Computed values

B2 MnPd, biaxial ε∥ = +1.2%, (001) plane
functional: PET-OMat-S (machine-learned potential)
remark: not the ground state
ΔE vs. the undeformed cell: 0.065 meV per atom
average in-plane stress (tensile positive): 0.089 GPa

Ca2CoNi3 (C2/m), +2.4% uniaxial strain along [010]
functional: SevenNet-0 (machine-learned potential)
ΔE vs. the undeformed cell: 2.360 meV per atom
uniaxial normal stress (compression negative): 1.991 GPa